DFT results

## Ga2TeSe2 (space group I41md, #109)
r2SCAN+rVV10 results
mass density: 4.98 g/cm³
energy above the lowest-energy combination of other phases: -10 meV per atom
E_coh: 3.39 eV/atom

## MoCoPd3P5 (space group Pmn21, #31)
r2SCAN+rVV10 results
cell volume per atom: 14.7 Å³/atom

## LaCuO3 (space group Fd-3m, #227)
r2SCAN+U results
modulus of rigidity: 42 GPa
Young's modulus E: 114 GPa

## (012)-oriented YCoAl4 surface (space group Pmma, #51), non-spin-polarized
r2SCAN results
surface energy γ: 1.50 J/m2

## AgZrO3 (space group Im-3, #204)
r2SCAN results
remark: the magnetic order is undecided
maximum on-site magnetic moment: 0.30 μ_B
saturation magnetization: 0.09 T
modulus of the electron spin polarization P(E_F): 100 %
energy gain of the FM state over the most stable alternative spin configuration: 3 meV per magnetic atom

## Ba2Al2Se5 (space group I-42m, #121)
r2SCAN results
magnetic moment per atom: 0.00 μB/atom

## In23C40F37 (space group P-1, #2)
HSE06 results
theoretical E_g: 0.00 eV

## Al5As4P (space group I-4, #82)
r2SCAN+rVV10 results
mass density: 3.48 g/cm³
energy above the lowest-energy combination of other phases: 2 meV per atom
E_coh: 4.08 eV/atom